Calculated properties

Sr2AsI (R-3m), gap: own, wavelength: 450, thickness: 500 by DFT (r2SCAN) → computed offset of the absorption edge above Eg 0.14 eV, computed Kane energy parameter of the lowest vertical band-to-band transition 0.73 eV, n at 450 nm 2.87, birefringence (λ = 450 nm) 0.044
ottemannite Sn2S3 (Pnma), gap: HSE06, wavelength: 589, thickness: 500 by an independent-particle absorption spectrum (r2SCAN+rVV10, shifted to HSE06's gap) → computed offset of the absorption edge above Eg 0.15 eV, n at 589 nm 3.34, birefringence (λ = 589 nm) 0.289
Cd13Sb10 (P-1), gap: HSE06, wavelength: 589, thickness: 500 by an independent-particle absorption spectrum (r2SCAN+rVV10, shifted to HSE06's gap) → computed offset of the absorption edge above Eg 0.21 eV, n at 589 nm 5.13, birefringence (λ = 589 nm) 0.951
Pt3Pd4Na2S8 (Immm), gap: HSE06, wavelength: 2000, thickness: 500 by an independent-particle absorption spectrum (r2SCAN+rVV10, shifted to HSE06's gap) → computed offset of the absorption edge above Eg 0.47 eV, variation of the optical absorption onset with polarisation 0.62 eV, α(2000 nm) 0.00 per μm, theoretical maximum solar cell efficiency for a film 500 nm thick 19.6 %